{"compound": "SiH₂I₂* dissociation into SiH₂I* and I* on the Si-terminated (112) surface of tetragonal MoSi₂ with 12.1 preadsorbed O atoms per nm²", "system": "1.24 nm² cell", "method": "RPBE//rev-vdW-DF2", "remark": "the surface itself rearranges; the layer has a lower arrangement that the search missed; the barrier may be too high, as the path starts above the reactants' lowest state; the layer rearranges into a higher form than its reference, and a lower one may exist; may include a further rebuilding of the surface", "E_a of the reverse step, with the products adsorbed apart as the reference [eV]": 3.60}
{"compound": "OH-terminated amorphous SiO₂ (4.1 OH nm⁻²)", "system": "reaction aniline → NHPh* + H* (by N-H scission, opening one of the surface's Si-O bonds), 1.45 nm² cell", "method": "rev-vdW-DF2//r2SCAN+rVV10", "remark": "r2SCAN+rVV10 missed its lab check on barriers; one patch of a glass that a learned potential made; the slab has a lower form", "energy barrier with respect to the adsorbed state [eV]": 1.73, "ΔE_TS (vs. separated reactants) [eV]": 0.70}
{"compound": "bare W(100)", "system": "one impact of a neutral 8 eV He atom, incident along the normal, on a line that passes 0.55 Å from W at the top and 1.49 Å from W 1.5 Å below the top, slab at 0 K, at the moment of the greatest force on the projectile", "method": "r2SCAN+rVV10 on r2SCAN geometries", "remark": "not checked against measurements; one trajectory, not a mean", "E_pot − E_pot(slab at rest, projectile at ∞) [eV]": 6.81}
{"compound": "gold", "space_group": "Fm-3m", "system": "unsupported nanowire of diameter 1.56 nm with its axis along [100], made, 45 atoms per repeat", "method": "PBEsol on rescaled r2SCAN geometries", "remark": "not checked against measurements", "energy per atom relative to the bulk crystal at 0 K [eV per atom]": 0.358, "excess energy per unit nominal surface area at 0 K [J m⁻²]": 1.30}
{"compound": "CaMgPb", "space_group": "Pnma", "system": "r2SCAN structure, axes b < a < c", "method": "LAK + Boltzmann transport with a constant mean free path", "remark": "the same calculation in r2SCAN missed its lab check; its Fermi surface is small, so slight doping could change this greatly", "initial slope dρ_H/dB of the ordinary Hall resistivity for B ∥ a at 295 K (negative if electron-like) [×10⁻¹⁰ m³/C]": -30.0, "ordinary R_H at 295 K (H ∥ b, low-field limit, negative if electron-like) [×10⁻¹⁰ m³/C]": 7.68, "295 K low-field ordinary Hall coefficient (B along c, electrons negative, holes positive) [×10⁻¹⁰ m³/C]": 32.5, "ordinary R_H at 295 K (low-field limit, directional average, negative if electron-like) [×10⁻¹⁰ m³/C]": 3.37}
{"compound": "gaseous Mn(iPr-fmd)2", "system": "iPr-fmd: N,N'-diisopropylformamidinato", "method": "ωB97M-V//PBE0-D3(BJ)", "ground-state spin multiplicity, M = 2S + 1": 6}
{"compound": "an interstitial H2 molecule in amorphous InGaZnO4 (cooled at 270 K/ps)", "method": "r²SCAN", "remark": "a learned potential made the glass; not checked against measurements", "scatter (one standard deviation) among sites beside voids of the barrier for the easiest single jump of H₂ to another position in charge state 0 [eV]": 0.46, "SD of min. single-hop barrier over void-adjacent sites (H₂ → metal-bound H + OH, charge 0) [eV]": 0.16}
{"compound": "H-terminated Si(001)-2×1 (except at the reaction site)", "system": "reaction F* + H* → HF(g) (recombinative desorption) at the two atoms of one dimer (Si-F and Ge-H), 2.36 nm² cell", "method": "transition-state theory on HSE06-D3(BJ)//r2SCAN+rVV10", "remark": "r2SCAN+rVV10 missed its lab check on barriers; the products lie above the transition state", "log₁₀(k/s⁻¹) for barrier crossing at 400 °C": -5.4, "log₁₀(k/s⁻¹) for barrier crossing at 600 °C": -1.1, "log₁₀(k/s⁻¹) for barrier crossing at 800 °C": 1.6, "log₁₀(k/s⁻¹) for barrier crossing at 1000 °C": 3.4}